Simulation summary

Calculations on O interstitial in amorphous In-Ga-Zn-O (In:Ga:Zn = 3:1:2) (at a site where it rests at charge 0 as a peroxide ion, with O bonded to Zn at 1.99 Å, In at 2.29 Å, In at 2.36 Å, and O bonded to In at 2.15 Å, In at 2.48 Å) with DFT-HSE06 (remark: a learned potential made the glass; not checked against measurements, and a related check on crystals missed; the RPA puts such levels lower in energy; one site in one model) yield a transition level below conduction band (0/-2) of 0.85 eV. Calculations on an O vacancy holding two H in amorphous InGaZnO4 of low density (4.75 g/cm³) (mean over sites) with DFT-HSE06 (remark: a learned potential made the glass; not checked against measurements; the RPA puts such levels lower in energy) yield a transition level below conduction band (+2/0) of -0.12 eV and a transition level below conduction band (+2/0, after any downhill hop at each charge) of -0.10 eV.